Calculated properties

Zn2Ge2PAs3 (P1, #1) (P1 ordering) was studied in PET-OMat-S (machine-learned potential), where its energy difference ΔE with respect to the C2 ordered configuration equals 31.35 meV atom⁻¹.